Within PBEsol+D3, LiCH<sub>3</sub>O<sub>3</sub> (Pna2<sub>1</sub>) ((001) in-plane biaxial strain of -0.5%) is found to have an effective mass of electrons of 2.89 m_0.
B6P5N (Cm) (+4.5% shear strain between [100] and [010]) was studied in HSE06@PBE, where its calculated minimum direct band gap equals 2.685 eV.
A sheet of AgBiPCl was studied in DFT (PBEsol), where its lowest zone-center optical phonon frequency (negative if imaginary) equals 43.86 1/cm.
Cu2 Ga1 In1 Se4 (I-4) ((110) in-plane biaxial strain of +0.75%) was studied in PET-OMAD-S+D3(BJ) (machine-learned potential), where its mean atomic volume equals 22.2 Å^3/atom.
Ta5NbN6 (Cm) (at 20 GPa) was studied in DFT (PBE), where its mean atomic volume equals 10.9 Å^3/atom.
cubic barium zirconate (Pm-3m) was studied in DFT-LDA, where its effective mass of electrons equals 0.47 m_0.
Sc2Y2Al3N7 (Cm) (on the lattice of Sc2In2Al3N7) was studied in DFT (PBEsol), where its mean nearest-neighbour distance equals 2.052 Å and its average of the 6 shortest interatomic distances from the Y site equals 2.262 Å.
B1 silver chloride ((001) in-plane biaxial strain of -0.5%) was studied in DFT-LDA, where its crystal density equals 6.225 g/cm3, its mean nearest-neighbour distance equals 2.664 Å, its shortest Cl–neighbor distance in the first coordination shell equals 2.664 Å, its longest Cl bond length in the first coordination shell equals 2.693 Å and its relative change in the (001) interplanar spacing equals 0.605 %. Experimentally, unstrained AgCl (Fm-3m) has a density of 5.569 g/cm³ (295 K).
Within DFT (PBEsol), Ba2 Cl3 Hf2 P3 (P-6m2) ((0001) in-plane biaxial strain of -1.5%) is found to have a mean density of states in a window of roughly ±0.2 eV centred on E<sub>F</sub> of 0.270 states/eV per atom, a strain-induced change in total energy of 3.260 meV per atom and an average in-plane stress (σ<sub>xx</sub> + σ<sub>yy</sub>)/2 (tensile > 0) of -1.275 GPa.
F2 H2 In1 Sc1 (R3m) was studied in DFT-LDA (remark: doubtful: it includes the strain energy of another functional's geometry), where its E<sub>form</sub> equals -1.64 eV per atom.
Within WC, antifluorite magnesium plumbide (remark: doubtful) is found to have a mean density of states in a window of roughly ±0.2 eV centred on E<sub>F</sub> of 0.094 states/eV per atom.
Br1 Cl1 In2 O2 (Pmm2) (sheared by +0.75% between the [100] and [001] axes) was studied in PBE+D3(BJ), where its lowest zone-center optical phonon frequency (negative if imaginary) equals 51.78 1/cm and its ⟨ε<sub>∞</sub>⟩ equals 3.947.
Fe4 Sr1 Zr1 (F-43m) (at a pressure of 4 GPa) was studied in DFT (PBE) (remark: doubtful), where its net spin moment equals 1.21 μB per atom.
Cd6 S3 Se1 Te2 (P3m1) ((0001) in-plane biaxial strain of +3%) was studied in DFT (PBE), where its strain-induced change in total energy equals 10.86 meV per atom and its average in-plane stress (σ<sub>xx</sub> + σ<sub>yy</sub>)/2 (tensile > 0) equals 2.037 GPa.
Within MACE-MPA-0 (machine-learned potential), Mo1 Re1 S4 (Cm) (remark: doubtful: it includes the strain energy of another functional's geometry) is found to have an E<sub>form</sub> of -0.63 eV per atom.
Co1 K2 O6 Si2 (C222<sub>1</sub>) was studied in PBE+U, where its largest local magnetic moment (spin contribution) equals 2.700 μB.
Cd2 F6 Pb1 (I4/mmm) ((001)-plane biaxial strain: +3%, cell clamped out of plane) was studied in DFT (PBEsol), where its calculated minimum direct band gap equals 2.989 eV.
Co10NiPd (P3m1) was studied in PET-OMat-S (machine-learned potential), where its mean atomic volume equals 11.3 Å^3/atom.
Within r2SCAN meta-GGA, a two-dimensional (2D) nanosheet of Hg1 S2 Sn1 is found to have a calculated minimum direct band gap of 0.624 eV.
Zr6CN3 (R3) was studied in SCAN, where its mean density of states in a window of roughly ±0.2 eV centred on E<sub>F</sub> equals 0.596 states/eV per atom.
Within PET-MAD-S 1.6 (machine-learned potential), Ge5Si (P-3m1) is found to have a C<sub>44</sub> of 35.64 GPa, a Poisson's ratio (Hill) of 0.253, a Vickers hardness (empirical model) of 6.007 GPa, a longitudinal sound speed in the polycrystalline material of 4.987 km/s, a polycrystalline transverse sound velocity of 2.869 km/s and a Debye temperature from elastic constants of 336.5 K.
InGa2N3 (Cm) (-3% uniaxial strain along [010]) was studied in DFT (PBEsol) (remark: doubtful), where its m<sub>h</sub>* (harmonic average over directions) equals 0.221 m_0.
Na2InSn (P63/mmc) was studied in DFT (PBE), where its mean atomic volume equals 29.8 Å^3/atom.
Within DFT (PBE), Y2ZnO4 (R3m) (-4.5% biaxial strain in the (11-20) plane, other dimensions held) (remark: doubtful) is found to have a m<sub>h</sub>* (harmonic average over directions) of 2.078 m_0.